Crystal & Space group & Case & Method & Remark & ΔEf [eV atom⁻¹] \\
\hline
calcium zirconium hafnium oxide Ca₂ZrHfO₆ & No. 123 & - & GGA-PBE & - & -3.2 \\
SnZnSeTe & - & 2D form & rev-vdW-DF2 & - & -0.2 \\
zirconium tungsten silver sulfide ZrWAg₂S₄ & No. 156 & - & PET-OMat-S+D3(BJ) (machine-learned potential) & - & -0.7 \\
ordered Hf₀.₅Ti₀.₅Ge & No. 51 & - & PET-OMAD-S (machine-learned potential) & - & -0.5 \\
Al₅PAsSb₃ & No. 160 & - & GGA-PBEsol & - & -0.2 \\
hafnium titanium niobium silicide HfTi₂NbSi₈ & No. 6 & - & PET-OMAD-S (machine-learned potential) & - & -0.6 \\
Co₃Pd₃In₂Sn₂ intermetallic & No. 25 & - & r²SCAN & doubtful: it includes the strain energy of another functional's geometry & -0.1 \\
GeTiO3 & Pm-3m & - & GGA-PBEsol & - & -2.1 \\
hafnium tantalum oxide HfTa₃O₈ & No. 47 & - & r²SCAN & doubtful: it includes the strain energy of another functional's geometry & -3.0 \\
manganese nickel mercury silicide Mn₂Ni₄HgSi & No. 166 & - & optB88-vdW & doubtful: it includes the strain energy of another functional's geometry & -0.1 \\
Ga₄BiAs₂Sb & No. 25 & - & GGA-PBE & doubtful: it includes the strain energy of another functional's geometry & -0.2 \\
GaBO₂Se & No. 46 & - & GGA-PBEsol & - & -1.5 \\
Lu₂CoGa₈ intermetallic & No. 123 & - & PET-OMat-S (machine-learned potential) & - & -0.4 \\
Co₂PtNi intermetallic & No. 47 & - & vdW-DF-cx & - & 0.0 \\
ordered CdSe₀.₇₅Te₀.₂₅ & No. 8 & - & GGA-PBE & doubtful: it includes the strain energy of another functional's geometry & -0.5 \\
ordered SnTe₀.₅Se₀.₅ & No. 123 & - & r2SCAN+rVV10 & - & -0.3 \\
lithium iridium fluoride LiIrF₆ & No. 148 & - & rSCAN & doubtful: it includes the strain energy of another functional's geometry & -2.1 \\
Ta₂V₂C₃Si & No. 160 & - & r2SCAN+rVV10 & doubtful: it includes the strain energy of another functional's geometry & -0.5 \\
Zn₆SSe₂Te₃ & No. 156 & - & DFT-LDA & doubtful: it includes the strain energy of another functional's geometry & -0.5 \\
AgCu₂In intermetallic & No. 216 & - & r²SCAN & - & 0.1 \\
TiSnAs₂Te₂ & No. 44 & - & optB88-vdW & doubtful: it includes the strain energy of another functional's geometry & -0.3 \\
gold aluminum telluride AuAlTe₂ & No. 156 & - & GGA-PBEsol & - & -0.1 \\
Cr4Zr4Si7 & I4/mmm & - & GGA-PBE & - & -0.6 \\
NbReS₃Te & No. 156 & - & DFT-LDA & - & -0.7 \\